Simulation summary

Task: estimate the r²SCAN on HSE06 geometries result for a B_N-H_i pair in h-boron nitride [P6_3/mmc] (at the measured lattice, charge 0, spin 1/2, about Cs symmetry, nucleus: B with 3 N at 1.44 to 1.45 Å, 3.96 Å from the atom with the most spin, mean of 2 alike) (remark: in a test radical the isotropic part was over 25% off the all-electron value).
Answer: ¹¹B isotropic HFCC 9.59 MHz and dipolar hyperfine coupling T of ¹¹B (A∥ = a_iso + 2T) 1.46 MHz